compound & symmetry & theory & result \\
\hline
YNi2AsN & Cmcm & r2SCAN & mean Bader basin volume V_Bader of Y 13.4 Å3; mean Bader basin volume V_Bader of Ni 11.8 Å3; mean Bader basin volume V_Bader of As 17.6 Å3; mean Bader basin volume V_Bader of N 12.6 Å3 \\
Sr8Rh3TiO16 & I-42m & r2SCAN & mean Bader basin volume V_Bader of Sr 16.3 Å3; mean Bader basin volume V_Bader of Rh 10.4 Å3; mean Bader basin volume V_Bader of Ti 6.6 Å3; mean Bader basin volume V_Bader of O 13.4 Å3 \\
LaPt2Zn5 & Immm & r2SCAN & mean Bader basin volume V_Bader of La 21.9 Å3; mean Bader basin volume V_Bader of Pt 23.7 Å3; mean Bader basin volume V_Bader of Zn 15.0 Å3 \\
Ca3RhP2 & Pnma & r2SCAN & mean Bader basin volume V_Bader of Ca 14.6 Å3; mean Bader basin volume V_Bader of Rh 24.5 Å3; mean Bader basin volume V_Bader of P 32.8 Å3 \\
Na2LiAs2 & C2/m & r2SCAN & mean Bader basin volume V_Bader of Na 10.1 Å3; mean Bader basin volume V_Bader of Li 3.8 Å3; mean Bader basin volume V_Bader of As 41.8 Å3 \\
Hf4NbAl3 & P4/mmm & r2SCAN & mean Bader basin volume V_Bader of Hf 17.6 Å3; mean Bader basin volume V_Bader of Nb 21.6 Å3; mean Bader basin volume V_Bader of Al 19.9 Å3 \\
YSiBO5 & P31 & r2SCAN & mean Bader basin volume V_Bader of Y 12.4 Å3; mean Bader basin volume V_Bader of Si 2.8 Å3; mean Bader basin volume V_Bader of B 1.1 Å3; mean Bader basin volume V_Bader of O 13.5 Å3 \\
Na3N & Pnma & r2SCAN & mean Bader basin volume V_Bader of Na 11.8 Å3; mean Bader basin volume V_Bader of N 35.7 Å3 \\
NaLiReCl6 & P-31c & r2SCAN & mean Bader basin volume V_Bader of Na 9.7 Å3; mean Bader basin volume V_Bader of Li 3.6 Å3; mean Bader basin volume V_Bader of Re 13.4 Å3; mean Bader basin volume V_Bader of Cl 30.6 Å3 \\
Zr4AuGe & P4/mcc & r2SCAN & mean Bader basin volume V_Bader of Zr 19.0 Å3; mean Bader basin volume V_Bader of Au 25.0 Å3; mean Bader basin volume V_Bader of Ge 22.9 Å3 \\
Rb3FeO3 & C2/m & r²SCAN+U & mean Bader basin volume V_Bader of Rb 25.3 Å3; mean Bader basin volume V_Bader of Fe 10.4 Å3; mean Bader basin volume V_Bader of O 18.3 Å3 \\
Cu2ZnSiS4 & Pmn21 & r2SCAN & mean Bader basin volume V_Bader of Cu 13.6 Å3; mean Bader basin volume V_Bader of Zn 12.9 Å3; mean Bader basin volume V_Bader of Si 6.1 Å3; mean Bader basin volume V_Bader of S 24.3 Å3 \\
Ti4Rh5Ga & P4/mmm & r2SCAN & mean Bader basin volume V_Bader of Ti 9.4 Å3; mean Bader basin volume V_Bader of Rh 19.1 Å3; mean Bader basin volume V_Bader of Ga 12.1 Å3 \\
Ti3Rh2Pd2 & C2/m & r2SCAN & mean Bader basin volume V_Bader of Ti 9.7 Å3; mean Bader basin volume V_Bader of Rh 19.2 Å3; mean Bader basin volume V_Bader of Pd 18.7 Å3 \\
YZn3Ga2 & C2/m & r2SCAN & mean Bader basin volume V_Bader of Y 16.7 Å3; mean Bader basin volume V_Bader of Zn 16.2 Å3; mean Bader basin volume V_Bader of Ga 20.1 Å3 \\
Sc4IrGe8 & Pmm2 & r2SCAN & mean Bader basin volume V_Bader of Sc 11.5 Å3; mean Bader basin volume V_Bader of Ir 22.9 Å3; mean Bader basin volume V_Bader of Ge 21.2 Å3 \\